First-principles data

- ordered W0.5Mo0.5 (Pmmm, no. 47), ε_biax = -4.5% in the (100) plane, all other strains zero: DFT (PBEsol) avg. NN distance rNN 2.639 Å, minimum distance from W to its nearest neighbors 2.638 Å, longest W–X distance (X = first-shell neighbor) 2.646 Å
- zirconium tungsten carbide (ZrWC2) (P4/mmm, no. 123), in the ZrTaC2 lattice: DFT (PBEsol) avg. NN distance rNN 2.267 Å, ⟨dNN⟩ (W site, 6-fold coordination) 2.272 Å
- sodium lithium niobium oxide (NaLiNb2O6) (R3, no. 146), ε_biax = +3.6% in the (0001) plane, all other strains zero: DFT (PBEsol) avg. NN distance rNN 1.970 Å, minimum distance from Nb to its nearest neighbors 1.882 Å, longest Nb–X distance (X = first-shell neighbor) 2.155 Å
- Mo4SSe5Te2 (P3m1, no. 156), ε_biax = +1.6% in the (0001) plane, all other strains zero: PBE+D3(BJ) avg. NN distance rNN 2.551 Å, minimum distance from Mo to its nearest neighbors 2.432 Å, longest Mo–X distance (X = first-shell neighbor) 2.711 Å
- Ti4CN3 (C2/m, no. 12), ε_biax = +2.25% in the (001) plane, all other strains zero: r2SCAN meta-GGA avg. NN distance rNN 2.134 Å, minimum distance from C to its nearest neighbors 2.125 Å, longest C–X distance (X = first-shell neighbor) 2.157 Å
- scandium titanium oxide (ScTiO3) (R-3c, no. 167), in the ScLuO3 lattice: DFT (PBE) avg. NN distance rNN 2.091 Å, ⟨dNN⟩ (Ti site, 6-fold coordination) 2.168 Å
- Ta2ZnSi (Pmmm), on the lattice of Ta2ZnGe: DFT (PBE) avg. NN distance rNN 2.819 Å, ⟨dNN⟩ (Si site, 12-fold coordination) 2.846 Å
- Zn4Se3Te, sheet: DFT (PBEsol) avg. NN distance rNN 2.523 Å, thickness between the outermost atoms 3.226 Å, a-axis length 4.057 Å, b lattice parameter 8.098 Å, ⟨dNN⟩ (Zn site, 8-fold coordination) 2.707 Å
- Cu2PN2Br (P-6m2), on the lattice of Cu2VN2Br: DFT-LDA avg. NN distance rNN 2.087 Å, ⟨dNN⟩ (P site, 6-fold coordination) 2.075 Å
- ZrSnO4 (Pmn21), on the lattice of TiSnO4: DFT (PBEsol) avg. NN distance rNN 2.020 Å, ⟨dNN⟩ (Zr site, 6-fold coordination) 2.040 Å
- zirconium telluride (Zr2Te3) (R-3, no. 148), +1.5% strain along [0001], no Poisson relaxation: DFT (PBEsol) avg. NN distance rNN 2.878 Å, minimum distance from Te to its nearest neighbors 2.865 Å, longest Te–X distance (X = first-shell neighbor) 2.929 Å
- rubidium manganese telluride (RbMnTe2) (I-4m2, no. 119), ε_biax = +3% in the (001) plane, all other strains zero: DFT (PBEsol) avg. NN distance rNN 2.919 Å, minimum distance from Te to its nearest neighbors 2.619 Å, longest Te–X distance (X = first-shell neighbor) 2.619 Å
- CdZnO2 (Cm), -3% biaxial strain in the (001) plane, other dimensions held: DFT (PBE) avg. NN distance rNN 2.031 Å, minimum distance from Cd to its nearest neighbors 2.136 Å, longest Cd–X distance (X = first-shell neighbor) 2.207 Å
- CoBrCl, free-standing 2D crystal, in-plane strain: +1.5%, biaxial: DFT (PBEsol) avg. NN distance rNN 2.445 Å, thickness between the outermost atoms 2.941 Å, minimum distance from Cl to its nearest neighbors 2.395 Å, longest Cl–X distance (X = first-shell neighbor) 2.415 Å
- Zn3PSb (Pmm2, no. 25), ε_biax = +2.4% in the (001) plane, all other strains zero: DFT (PBEsol) avg. NN distance rNN 2.532 Å, minimum distance from Sb to its nearest neighbors 2.697 Å, longest Sb–X distance (X = first-shell neighbor) 2.741 Å
- KFe2S6 (Fd-3m), on the lattice of KOs2S6: DFT (PBE) avg. NN distance rNN 2.454 Å, ⟨dNN⟩ (Fe site, 6-fold coordination) 2.312 Å
- niobium sulfide (NbS2), free-standing 2D crystal, in-plane strain: +3%, biaxial: DFT (PBEsol) avg. NN distance rNN 2.479 Å, thickness between the outermost atoms 2.995 Å, minimum distance from Nb to its nearest neighbors 2.479 Å, longest Nb–X distance (X = first-shell neighbor) 2.479 Å
- ruthenium silicide (RuSi2) (Fm-3m, no. 225), in the CoSi2 lattice: DFT-LDA avg. NN distance rNN 2.289 Å, ⟨dNN⟩ (Ru site, 8-fold coordination) 2.289 Å
- titanium tin selenide (TiSnSe4), free-standing 2D crystal: DFT (PBEsol) avg. NN distance rNN 2.583 Å, thickness between the outermost atoms 3.150 Å, a-axis length 3.587 Å, b lattice parameter 6.521 Å, ⟨dNN⟩ (Ti site, 6-fold coordination) 2.562 Å
- LaNdBi2 (R-3m), +3% biaxial strain in the (0001) plane, other dimensions held: DFT (PBE) avg. NN distance rNN 3.369 Å, minimum distance from La to its nearest neighbors 3.388 Å, longest La–X distance (X = first-shell neighbor) 3.388 Å
- Sn3SeTe2 (I4/mmm), on the lattice of Pb3SeTe2: DFT (PBEsol) avg. NN distance rNN 3.102 Å, ⟨dNN⟩ (Sn site, 6-fold coordination) 3.170 Å
- TlSrHg2 intermetallic (Fm-3m, no. 225), in the NaSrHg2 lattice: DFT (PBEsol) avg. NN distance rNN 3.302 Å, ⟨dNN⟩ (Tl site, 8-fold coordination) 3.302 Å
- Ti3Co3Ge2Si (P-6), +1.5% shear strain between [11-20] and [1-100]: DFT (PBEsol) avg. NN distance rNN 2.395 Å, minimum distance from Co to its nearest neighbors 2.282 Å, longest Co–X distance (X = first-shell neighbor) 2.701 Å
- Co2Ni2GeSi3 (Pm, no. 6), in the Ir2Ni2GeSi3 lattice: DFT (PBEsol) avg. NN distance rNN 2.346 Å, ⟨dNN⟩ (Co site, 10-fold coordination) 2.569 Å
- cesium strontium bromide (CsSrBr3) (Pm-3m, no. 221), in the CsCaBr3 lattice: DFT (PBEsol) avg. NN distance rNN 3.056 Å, ⟨dNN⟩ (Sr site, 6-fold coordination) 2.823 Å
- barium lead tin oxide (BaPbSn2O6) (P4/mmm, no. 123), in the BaPbTi2O6 lattice: r2SCAN meta-GGA avg. NN distance rNN 2.150 Å, ⟨dNN⟩ (Sn site, 6-fold coordination) 1.993 Å
- ordered Zr0.5Ti0.5S2 (I-4m2, no. 119), ε_biax = +2% in the (110) plane, all other strains zero: DFT (PBEsol) avg. NN distance rNN 2.440 Å, minimum distance from Zr to its nearest neighbors 2.505 Å, longest Zr–X distance (X = first-shell neighbor) 2.525 Å
- Hf3ZrSe4Te4, free-standing 2D crystal, in-plane strain: -3%, biaxial: DFT (PBE) avg. NN distance rNN 2.730 Å, thickness between the outermost atoms 3.463 Å, minimum distance from Se to its nearest neighbors 2.647 Å, longest Se–X distance (X = first-shell neighbor) 2.676 Å
- GeSc2SeTe3 (Imm2, no. 44), +1.6% strain along [010], no Poisson relaxation: r2SCAN meta-GGA avg. NN distance rNN 2.798 Å
- BeZnSe2 (P3m1), +1.5% shear strain between [0001] and [11-20]: DFT (PBE) avg. NN distance rNN 2.307 Å, minimum distance from Se to its nearest neighbors 2.240 Å, longest Se–X distance (X = first-shell neighbor) 2.466 Å
- LaScAl2O6 (I-42m), on the lattice of LaYAl2O6: DFT (PBEsol) avg. NN distance rNN 1.993 Å, ⟨dNN⟩ (Sc site, 8-fold coordination) 2.407 Å
- Al2GaP2As (P3m1, no. 156), +2% strain along [11-20], no Poisson relaxation: DFT (PBE) avg. NN distance rNN 2.409 Å, minimum distance from P to its nearest neighbors 2.397 Å, longest P–X distance (X = first-shell neighbor) 2.428 Å